At the r²SCAN molecular dynamics level, one impact of a neutral 6.8 eV Xe atom on clean (111) surface of platinum (30° off normal, 0 K slab, initial line of flight 1.11 and 1.77 Å from two Pt atoms of the top layer, depth z positive into the slab from the outermost host atom) (remark: one trajectory, not a mean) shows a change in potential energy ΔU at t = 1.3 fs of -0.05 eV, a change in potential energy ΔU at t = 24 fs of -0.10 eV, a change in potential energy ΔU at t = 44.4 fs of -0.10 eV, a change in potential energy ΔU at t = 65 fs of 0.16 eV, a change in potential energy ΔU at t = 86.3 fs of 1.13 eV and a change in potential energy ΔU at t = 117.8 fs of 3.93 eV.

According to r²SCAN ΔSCF on r²SCAN+rVV10 geometries, an F atom (bonded to Mo, and to Si of the surface) of intact adsorbed MoF6 on bare C54-phase TiSi2(001) (adsorbed at a surface density of 0.64 × 10¹⁴ per cm²) (remark: its lab check passed, but had no case like this; the thin slab distorts; the surface is metastable, as it has a lower form; partly dissociated, with a bond stretched by over 18%; at best metastable, as a reacted form is lower; a bond of the surface opens) has a binding energy of the F 1s photoemission line (zero at the Fermi level, calibrated using one measured line) of 685.10 eV.

At the RPBE//rev-vdW-DF2 level, HCN* -> CH* + N* on γ-TiAl(110) with Al termination shows an E_TS − E_IS, with the adsorbed reactant as initial state of 0.61 eV and an energy of the activated complex relative to the reactant in the gas phase of -1.04 eV.

At the a mean-field microkinetic model on rev-vdW-DF2 (worse than guessing on published processes) level, iridium thermal ALD on the Ir(111) surface by alternating IrCl3 and N2H4 pulses (doses: 10 Pa for 2 s then 100 Pa for 10 s, with 5 s purges) (remark: this model missed its lab check; unlimited, CVD-like growth from an endless supply of gas; growth may be false, as a reactant would probably just condense) shows a net Ir atom uptake per ALD cycle at 300 °C of 26 atoms/nm² and a net Ir atom uptake per ALD cycle at 400 °C of 1700 atoms/nm².

According to ωB97M-V//r²SCAN+rVV10, the reaction RuCp2 → Ru(C5H5)* + C5H5* (RuCp2 = bis(cyclopentadienyl)ruthenium) on hydroxylated (-111) surface of monoclinic ZrO2, with 4.5 bridging OH groups per nm² (1.33 nm² supercell) (remark: r2SCAN+rVV10 missed its lab check on barriers; the saddle may be that of another motion) has a barrier height measured from the adsorbed state of 2.40 eV and an E_TS − E(separated reactants) of 1.45 eV.

At the ωB97M-V//ωB97X-D3(BJ) level, the gas-phase dissociation Ti(NH2)(NMe2)⁻ → Ti(NMe2) + NH2⁻ (remark: not checked against measurements; a ground state's spin is unsure) shows a 0 K dissociation energy of 3.78 eV.

At the HISS level, an O vacancy near the interface of amorphous HfO2 on amorphous Al2O3 (0.1 Å into the amorphous Al2O3 from interface 1, total charge +2, reaction: H in the O vacancy + H on a nearby anion → the vacancy + H2) (remark: one path at one site in one model; not checked against measurements) shows a forward activation energy of 0.75 eV, a reverse reaction barrier of 1.07 eV and a ΔE = E_final − E_initial of -0.32 eV.

According to DFT (r2SCAN), wurtzite GaN with Mg on 4.17% of the cation sites and Ti on 4.17% of the cation sites (stress-free, one quasi-random Ga44Mg2Ti2N48 cell, single domain) (remark: the same calculation in r2SCAN+rVV10 missed its lab check) has a piezoelectric coefficient d33 of 2.9 pm/V, a piezoelectric coefficient d31 of -1.4 pm/V, a piezoelectric coefficient d15 of -2.8 pm/V and an effective thin-film piezoelectric constant d33,f, clamped in plane, along c of 2.12 pm/V.

At the LAK on r²SCAN geometries level, an O atom (neighbours Ga at 1.82 Å (which has 3 O), Zn at 1.88 Å (3 O), Zn at 1.90 Å (4 O); 2.79 Å from the defect) at an O vacancy (charge +1; the missing O was bonded to 2 Ga and 1 Zn; nearest metals Ga at 1.7 Å, Ga at 1.7 Å, Zn at 2.0 Å, Zn at 3.1 Å and Zn at 3.5 Å) in In-Ga-Zn oxide (amorphous, 1:3:6 metal atomic ratio) (remark: a learned potential made the glass; this form is never the stable one in HSE06) shows a s-channel spin population in the atom's projector augmented-wave sphere of 0.008 electrons and a n_p↑ − n_p↓ within the atomic PAW sphere of 0.053 electrons.

According to r²SCAN+rVV10, adsorbed SiH2Cl2 on Si(111):Cl with every surface Si site bearing one Cl (undissociated, 0.87 molecules/nm²) has a shortest non-bonded adsorbate Cl to surface Cl distance of 3.69 Å, a largest change in Si–Cl bond distance upon adsorption of 0.002 Å and a largest change in Si–H bond distance upon adsorption of 0.000 Å.

According to PBEsol ΔSCF on r²SCAN geometries, interstitial Rh in α-Al2O3 [R-3c] (charge -1, atom: Al with 5 O at 1.77 to 2.13 Å and 1 Rh at 2.20 Å, 2.1 Å from the defect) (remark: such values missed their lab check, which had only other elements) has an E_B(Al 2p) − E_B(Al 2p, perfect crystal) of -1.23 eV.

According to r²SCAN + T-matrix and Boltzmann transport, Be on B's site in zinc-blende BP [F-43m] (charge -1, no free-carrier scattering, 1e20 defects/cm³) (remark: this method missed its lab check on dopants that give free carriers) has an average inverse phonon lifetime due to defects at 1.5 THz of 0.014 ns⁻¹, an average inverse phonon lifetime due to defects at 2 THz of 0.044 ns⁻¹, an average inverse phonon lifetime due to defects at 3 THz of 0.24 ns⁻¹, an average inverse phonon lifetime due to defects at 4 THz of 0.82 ns⁻¹, an average inverse phonon lifetime due to defects at 6 THz of 7.3 ns⁻¹ and an average inverse phonon lifetime due to defects at 8 THz of 42 ns⁻¹.

At the scalar-relativistic r²SCAN level, an isolated pair of neutral Ne atoms (lowest electronic state found) shows an energy of the highest occupied orbital at an internuclear distance of 0.8 Å of -3.78 eV, an energy of the highest occupied orbital at an internuclear distance of 0.9 Å of -2.93 eV, an energy of the highest occupied orbital at an internuclear distance of 1 Å of -2.69 eV, an energy of the highest occupied orbital at an internuclear distance of 1.1 Å of -2.37 eV, an energy of the highest occupied orbital at an internuclear distance of 1.2 Å of -4.50 eV and an energy of the highest occupied orbital at an internuclear distance of 1.3 Å of -6.70 eV.

According to rev-vdW-DF2, 1,3-dimethylimidazol-2-ylidene adsorbed on bare Mo(110) (undissociated, 0.89 molecules/nm²) has a minimum C-Mo distance between adsorbate C and surface Mo of 2.12 Å.

At the r²SCAN-D4//ωB97X-D3(BJ) level, gaseous F2 (name: fluorine) (remark: this method's mean absolute error is over its lab check's limit) shows an IE_v of 15.44 eV.

According to rev-vdW-DF2, the band of the symmetric Hf-Cl stretch of Cl bonded to Hf (one mode per cell) at the reacting site after the step Si-H* + HfCl4 → Si-HfCl3* + HCl on H-terminated Si0.5Ge0.5(100)-(2×1) (one H per dimer atom) (cell area 1.2 nm²) (remark: not checked against measurements; one random arrangement of the alloy; the product may have lower forms) has an absolute IR intensity A per cell (E-field perpendicular to the surface) of 9.3 km/mol.

According to B2GP-PLYP-D3(BJ)//ωB97X-D3(BJ), the gas-phase dissociative electron attachment e⁻ + Ni(O2CH) → Ni⁻ + O2CH (remark: not checked against measurements) has a thermodynamic energy threshold E_thr at 0 K of 3.23 eV.

According to r²SCAN+rVV10, Cl substituting for Al at the coincidence interface of Al3Sc(111) with two sheets of graphene (substituting on the most compressed Al site, one solute atom per 0.87 nm², matched at 3:16 surface cells, rotated by 30°, graphene strained by 1.8% and 1.8%) (remark: not checked against measurements; an idealized interface, with no sites tried inside the graphene) has an E_seg vs. substitutional solute in bulk Al3Sc (E_seg < 0: segregation favored) of -0.87 eV.

According to r²SCAN-D4//ωB97X-D3(BJ), the gas-phase ion-pair formation e⁻ + Co(allyl)(CO)3 → Co(CO)3⁺ + allyl⁻ + e⁻ (remark: not checked against measurements; the double hybrid and the other functionals disagree) has a thermodynamic energy threshold E_thr at 0 K of 9.87 eV.

At the LAK level, SnZnLa [P63/mmc] (geometry optimized at the r²SCAN level) shows a ρλ along the a axis at constant λ of 67.8 ×10⁻¹⁶ Ω m², a resistivity–mean free path product for transport along c, constant-λ approximation of 111 ×10⁻¹⁶ Ω m² and a resistivity-mean free path product ρλ in the constant-λ approximation (from the orientationally averaged conductivity) of 78.0 ×10⁻¹⁶ Ω m².

According to optB88-vdW//rev-vdW-DF2, the dissociation of adsorbed SiCl3N(CH3)2 into adsorbed SiCl2N(CH3)2 and Cl on the Co/Si-terminated CoSi2(110) surface (remark: not checked against measurements) has a Δ_rE for separately adsorbed species of -0.88 eV.

According to r²SCAN+rVV10, α-cristobalite SiO2(101) with 4.9 OCH3 per nm² and adsorbed NH3 (undissociated, 0.61 molecules/nm²) (remark: not checked against measurements; distant slab atoms move, so it may depend on the cell's size; at best metastable, as a reacted form is lower in r2SCAN+rVV10) has a ΔE_ads (negative means binding) of -0.29 eV.

At the r²SCAN on r²SCAN+rVV10 geometries level, a surface Si atom (bonded to 4 Ni and Si, and to Ru of the adsorbate; 0.1 Å above the adsorbate-free surface's top heavy atom) beside reacted RuCp2 (rearranged) on bare NiSi(010), in the setting Pnma, whose b is the shortest axis (coverage 0.89 per nm²) (remark: the thin slab distorts; the surface is metastable, as it has a lower form; other products may be lower) shows a net Bader charge of the silicon atom in the ground state of 0.38 e and a Bader charge of Si with the core hole (hole charge included) of -0.34 e.

At the RPBE ΔSCF on r²SCAN+rVV10 geometries level, a surface O atom (bonded to 3 Ru, and to Si of the adsorbate; 0.4 Å above the adsorbate-free surface's top heavy atom) beside reacted SiMe3Cl (split into C3H9Si (on O) and Cl (on Ru)) on Ru(0001), with a quarter layer of O in hcp hollows (2×2) (coverage 0.99 per nm²) (remark: its lab check passed, but had no case like this; other products may be lower) shows a binding energy of the O 1s photoemission line (zero at the Fermi level, calibrated using one measured line) of 530.67 eV.

According to RPBE, RuAl (CsCl prototype), Σ5 (310)[001] symmetric tilt GB, Mn on Ru site (A = 0.84 nm² per solute) (remark: not checked against measurements; the host has moments that may be an artifact) has a Δ(2γ_int) per solute atom in the Rice-Wang model, solute at its most stable site on either fracture surface (negative = embrittling) of -0.80 eV.

At the DFT (PBEsol) level, Be-substituted rocksalt MgO (1 Be_Mg per 16-f.u. cell) (pseudomorphic (001) layer, biaxial strain ε_∥ = -2%, sp. gr. Cm) (remark: not checked against measurements) shows a lowest optical phonon frequency ω(Γ) for the 32-atom cell with no LO-TO correction of 175 cm-1 and a Gamma-point frequency of the top optical branch (32-atom cell, nonanalytic term omitted) of 674 cm-1.

According to DFT (r2SCAN), an unsupported (111) film with a thickness of 1.12 nm, made of AlRh [Pm-3m] (conduction along [1-21] at 300 K, 13 layers of atoms, each face ending in aluminum) (remark: not checked against measurements) has a ballistic conductance per width G/W at -0.2 eV relative to the Fermi level of 8.69 G₀/nm, a ballistic conductance per width G/W at -0.1 eV relative to the Fermi level of 8.54 G₀/nm, a ballistic conductance per width G/W at +0.1 eV relative to the Fermi level of 7.82 G₀/nm and a ballistic conductance per width G/W at +0.2 eV relative to the Fermi level of 5.89 G₀/nm.

According to DFT (LDA), wurtzite Al0.83Sc0.17N with Y on 2.08% of the cation sites (stress-free, one quasi-random Al39Sc8YN48 cell, uniform polarization reversal through the layered hexagonal structure) has a half the switched polarization along c of 123.0 μC/cm2.

According to r²SCAN + SOC, NiNb4Si [P4/mcc] (geometry optimized at the r²SCAN level) has a specific Sharvin conductance, (001) plane of 0.578 ×10¹⁵ S/m², a specific Sharvin conductance, (100) plane of 0.355 ×10¹⁵ S/m², a specific Sharvin conductance, (110) plane of 0.363 ×10¹⁵ S/m², a specific Sharvin conductance, (101) plane of 0.509 ×10¹⁵ S/m² and a specific Sharvin conductance, (111) plane of 0.473 ×10¹⁵ S/m².

At the r²SCAN + SOC level, Sn5La2 [Cmmm] (r2SCAN-relaxed structure, a < c < b) shows a mean Fermi velocity v_F of 5.61 ×10⁵ m/s.

According to optB88-vdW//r²SCAN+rVV10, the reaction [C6H5N]H* + Ru(EtCp)2 → [C6H5N]Ru(EtCp)* + EtCpH (Ru(EtCp)2 = bis(ethylcyclopentadienyl)ruthenium) at a full inhibitor layer of aniline (bound by aniline + OH* → C6H6N* + H2O; 3.6 per nm²) on wurtzite CoO(0001) with 5.7 bridging OH per nm² (a model of cobalt's native oxide) (1.40 nm² cell) (remark: not checked against measurements; from a constrained structure, not a true saddle; this method nearly closes the oxide's gap) has an E_TS − E(separated reactants) of 4.56 eV and a barrier height measured from the adsorbed state of 5.53 eV.

At the DD-RSH-CAM level, Zn_Al in 2H-AlN (remark: a lower state may be missing; a further charge may be stable; this method missed its lab check) shows a max. stable charge state q of 1 e and a lower end of the stable charge-state range of -1 e.